According to MACE-MPA-0 (machine-learned potential), Ni$_7$Au (Fm-3m) has a ΔH$_f$ of 0.09 eV per atom.
According to r2SCAN meta-GGA, Hg$_3$Zn$_2$Se$_2$Te$_3$ (R3m) has a ΔH$_f$ of -0.36 eV per atom.
According to AM05, LiMnSb (P4/nmm) (remark: not the ground state) has a ΔH$_f$ of 0.00 eV per atom.
At the DFT-LDA level, Ti$_2$SnGeO$_8$ (Cmmm) (remark: doubtful: it includes the strain energy of another functional's geometry) shows a ΔH$_f$ of -2.70 eV per atom.
According to r2SCAN meta-GGA, Li$_{12}$BiSb$_3$ (Pm-3m) has a ΔH$_f$ of -0.73 eV per atom.
At the MS-PBEl level, ScSe (scandium monoselenide) (P6$_3$/mmc) shows a ΔH$_f$ of -1.62 eV per atom.
At the DFT-LDA level, In$_3$GaAsPSb$_2$ (Cm) shows a ΔH$_f$ of -0.14 eV per atom.
At the HSE06 hybrid DFT level, Ba$_2$BiTaO$_6$ (C2/m) shows a ΔH$_f$ of -2.62 eV per atom.
According to r2SCAN meta-GGA, BaSr2Sb2 (P-3m1) has a ΔH$_f$ of -1.27 eV per atom.
At the PET-OMat-S (machine-learned potential) level, In$_4$GaN$_2$Sb$_3$ (R3m) shows a ΔH$_f$ of 0.21 eV per atom.
According to WC, Sr$_2$PdPtSn$_6$ (Amm2) (remark: doubtful: it includes the strain energy of another functional's geometry) has a ΔH$_f$ of -0.64 eV per atom.
At the LAK level, Li5H4F (R-3m) (remark: doubtful: it includes the strain energy of another functional's geometry) shows a ΔH$_f$ of -1.02 eV per atom.
At the HSE06 hybrid DFT level, TiSn3O8 (Immm) shows a ΔH$_f$ of -2.04 eV per atom.
According to vdW-DF3-opt1, Y6P3Te2S (C2/m) has a ΔH$_f$ of -1.77 eV per atom.
At the r2SCAN-L level, Cs$_2$AgRhF$_6$ (Fm-3m) shows a ΔH$_f$ of -2.20 eV per atom.
At the DFT (PBEsol) level, ZnSc$_4$As$_4$S (R3m) shows a ΔH$_f$ of -0.79 eV per atom.
At the DFT (PBEsol) level, BaZn$_4$Si$_3$ (P4/mmm) shows a ΔH$_f$ of -0.20 eV per atom.
According to MACE-MPA-0+D3(BJ) (machine-learned potential), In$_2$LuAlSe$_2$S$_4$ (P1) has a ΔH$_f$ of -1.05 eV per atom.
According to PET-MAD-S 1.6 (machine-learned potential), AlB3N2As2 (Cmm2) has a ΔH$_f$ of -0.01 eV per atom.
At the rVV10 level, Sn$_2$Sb$_2$STe$_4$ (P-3m1) shows a ΔH$_f$ of -0.26 eV per atom.
At the DFT-LDA level, Cu$_2$AgC$_3$N$_3$S$_3$ (Cm) (remark: doubtful: it includes the strain energy of another functional's geometry) shows a ΔH$_f$ of 0.20 eV per atom.
According to r2SCAN meta-GGA, Zr$_4$Ga$_3$Si$_5$ (Cm) has a ΔH$_f$ of -0.61 eV per atom.
At the optB86b-vdW level, SrIn2P2 (P63/mmc) (remark: doubtful: it includes the strain energy of another functional's geometry) shows a ΔH$_f$ of -0.63 eV per atom.
According to DFT (PBEsol), SrIn$_2$H$_2$ (P-3m1) has a ΔH$_f$ of -0.32 eV per atom.